| Crystal | Symmetry | Case | Method | DOS within ~0.4 eV of EF [states/eV per atom] |
|---|---|---|---|---|
| LaAuZn2In | I-4m2 | Mg-on-In substitution (Mg_In), 1 in every 5 substituted | r2SCAN+rVV10+SOC | 0.603 |
| A15 Nb3Ir | - | Lu-on-Ir substitution (Lu_Ir), doped with 6.25% lutetium | HSE | 0.476 |
| SrRh6Ge3Si | P-6m2 | neutral Si-on-Rh antisite (5-fold site), 33-atom cell | HSE | 0.291 |
| Mg2Ni3In | P6_3/mmc | - | r²SCAN | 0.651 |
| Ca2Ir4Ga3Sn | P-4m2 | neutral Sn-on-Ir antisite (Sn_Ir) (site 2 of 3), cell size N_atoms = 30 | GGA-PBEsol | 0.438 |
| ScTaC2 | Pmmn | - | revTPSS | 0.162 |
| LaNiSiN | P4/nmm | neutral vacant La site (Va_La), cell size N_atoms = 32 | rMS-RPBEl | 0.436 |
| VW5N6 | P-6m2 | neutral vacant W site (Va_W) (site 2 of 3), cell size N_atoms = 48 | HSE | 0.310 |